Simulation summary

- KNbS5 (space group P21/c): r2SCANh optical permittivity ε_opt 5.40, minimum optical phonon frequency at q = 0 22 1/cm, highest zone-centre phonon wavenumber with the longitudinal-optical (LO) correction 539 1/cm
- Ti3Sn7O20 (space group Cmmm): r2SCANh optical permittivity ε_opt 4.48, minimum optical phonon frequency at q = 0 78 1/cm, highest zone-centre phonon wavenumber with the longitudinal-optical (LO) correction 792 1/cm
- RbPrO2 (space group R-3m, #166): r2SCANh optical permittivity ε_opt 3.45, minimum optical phonon frequency at q = 0 66 1/cm, highest zone-centre phonon wavenumber with the longitudinal-optical (LO) correction 487 1/cm
- BaZnO2 (space group P3121, #152): PBE0 optical permittivity ε_opt 3.58, minimum optical phonon frequency at q = 0 72 1/cm, highest zone-centre phonon wavenumber with the longitudinal-optical (LO) correction 632 1/cm